Simulation summary

1. Al2 N1 P1 (P3m1), (11-20) surface plane, 5.2 Å thick film: PBE+D3 (remark: doubtful: it includes the strain energy of another functional's geometry) surface energy 0.90 J/m2
2. In1 N1 (F-43m), (110) surface plane, 5.3 Å thick film: PBE+D3(BJ) electron affinity 4.50 eV; vs expt.: In1 N1 (P63mc): electron affinity = 5.8 eV (approximate)
3. TiSnS4 (P3m1), Ga substituting for Sn, 1 in 4: DFT-LDA (remark: doubtful) net spin moment of the cell 0.226 μB, largest spin moment on one atom 0.034 μB
4. C2 Hf1 Ti1 (P4/mmm), (110) surface plane, 8.9 Å thick film: PW91 (remark: doubtful: it includes the strain energy of another functional's geometry) surface energy 1.57 J/m2
5. Ba1 Fe2 S3 (Cmcm), (110) surface plane, 20.3 Å thick film: GGA-PBE (remark: doubtful) work function 3.38 eV
6. Si4 Ta1 Ti1 (C2), Ga at the Si position (site 4 of 4), 1 of 20 replaced: PET-OMAD-S (machine-learned potential) substitution energy 0.14 eV
7. MgZnO2 (P4/mmm), (110) surface, 10.7 Å film: GGA-PBEsol (remark: doubtful: it includes the strain energy of another functional's geometry) surface energy 0.93 J/m2
8. wurtzite ZnO (P63mc), (10-10) surface plane, 5.7 Å thick film: HSE06@PBE electron affinity 4.45 eV; vs expt.: electron affinity = 4.6 eV (single crystal, (10-10) face, sputtered and annealed, extrapolated to time zero after annealing, ARUPS)